Calculated properties

LAK on r2SCAN geometries predicts that an H atom (neighbours Zn at 1.75 Å (which has 3 O), In at 1.91 Å (5 O); nearest O at 2.40 and 2.52 Å) at an O vacancy holding two H (charge 0; as two H on metals; the missing O was bonded to 1 Ga and 3 Zn; nearest metals Ga at 1.6 Å, Zn at 2.1 Å, Zn at 2.2 Å, Zn at 2.7 Å and Zn at 3.4 Å) in amorphous In-Ga-Zn-O (In:Ga:Zn = 1:3:6) (remark: such values missed their lab check, which had only other elements; a learned potential made the glass; the sign means little, as η is near 1) has a ²H quadrupolar coupling constant (C_Q) of -0.033 MHz and an EFG asymmetry parameter η of 1.

harmonic transition-state theory on RPBE//rev-vdW-DF2 predicts that the reaction Rh(acac)(cod)* → Rh(cyclo[CH2CH2CHCHCH2CHCHCH])(acac)* + H* on Rh(211) precovered with 11.2 H per nm² (1.78 nm² cell, acac: acetylacetonate, cod: 1,5-cyclooctadiene) (remark: may be too fast, as any rise to the separated fragments isn't counted; the reactant is unbound in this method, so this means little) has a log10 of the forward rate coefficient in s⁻¹ at 200 °C of 6.9, a log10 of the forward rate coefficient in s⁻¹ at 300 °C of 8.0 and a log10 of the forward rate coefficient in s⁻¹ at 400 °C of 8.8.

RPBE//rev-vdW-DF2 gives the elementary step SiH₂I₂* → SiHI₂* + H* on the F-precovered (10.1 per nm²) Si-terminated RhSi(011) surface of MnP type, axes b < a < c (in-plane cell area 1.58 nm²) (remark: the layer has a lower arrangement that the search missed; the barrier may be too high, as the path starts above the reactants' lowest state; the surface itself rearranges; counts from the reactant's rearranged layer; the top may be too high, as its layer is in a higher form than the reactant's; may include a further rebuilding of the surface) a transition-state level on the energy profile, with the gas-phase reactant as zero of 2.41 eV.

TASK gives an O vacancy decorated with 2 H atoms in the interfacial region of HfO₂/SiO₂ on Si₀.₇₅Ge₀.₂₅(001) strained to Si (distance to interface 1: 1.3 Å, in the a-SiO₂ that adjoins the (001)-oriented top surface of Si₀.₇₅Ge₀.₂₅ there) (remark: one site in one model; one charge is only metastable; the passivant doesn't stay bonded at the defect; its depth differs with its charge; the same calculation in HSE06 missed its lab check) a thermodynamic charge-state transition energy (+2/+1) from the valence band top of Si₀.₇₅Ge₀.₂₅ of 1.26 eV and a thermodynamic charge-state transition energy (+1/0) from the valence band top of Si₀.₇₅Ge₀.₂₅ of -3.86 eV.

HSE06//r2SCAN+rVV10 gives the reaction OH(surface) + HBr(g) → Br(surface) + H2O(g) on β-phase Si₃N₄(0001) with 6.0 nm⁻² OH and 6.0 nm⁻² NH, with 2.0 nm⁻² OH exchanged for Br (surface area of 1.50 nm² per cell) (remark: not checked against measurements; the starting surface has a lower form) a ΔE_r averaged over coverage from 0 to this value of 0.36 eV and an interval-averaged reaction energy (coverage from 0.7/nm² to the current coverage) of 0.33 eV.

r²SCAN predicts that an O atom (bonded to 1 Ga and 3 Zn; 3.83 Å from the defect) at interstitial H (charge +1; as a hydroxyl; nearest metals Zn at 2.4 Å, Zn at 2.5 Å, Zn at 2.6 Å, Zn at 2.6 Å and Ga at 2.8 Å) in non-crystalline Ga-Zn oxide of metal composition Ga:Zn = 1:5 (remark: such values missed their lab check; a learned potential made the glass) has a ¹⁷O C_Q of -2.37 MHz and an EFG asymmetry parameter η of 0.49.

RPBE on r2SCAN geometries gives the recoil ejection of S from the surface of reconstructed m-HfO₂(001) with S_O substitutions at 11.4 nm⁻², introduced after reconstruction of the bare surface (1.06 nm² slab at 0 K, S launched along the outward normal from 1.84 Å below the top atom, 6 bonds to substrate Hf) (remark: not checked against measurements) a vertical dissociation energy for removing a neutral sulfur atom at fixed geometry of 5.63 eV.

HSE06 at r2SCAN's lattice predicts that N on O's site next to Sr on La's site in hexagonal La2O3 in P-3m1 (charge +3, at a 4-fold site of O, C1 but nearly Cs symmetry, local vibrational mode: the 2nd highest of 3, an asymmetric O-N-O stretch) (remark: its lab check passed, but had no case like this) has a harmonic wavenumber of 1004 cm-1.